Crystal; Symmetry; Theory; Formation energy [eV per atom]
Ag5Cu2; I4/mmm, No. 139; HSE; 0.03